gaseous Ni(CO)(PF3) (name: carbonyl(trifluorophosphine)nickel) was studied in ωB97M-V//ωB97X-D3(BJ), where its Ni 3d character of the orbital vacated on vertical ionization equals 92 %, its Ni 4s character of the orbital vacated on vertical ionization equals 6 % and its √⟨r²⟩ of the orbital emptied upon vertical ionization equals 0.8 Å.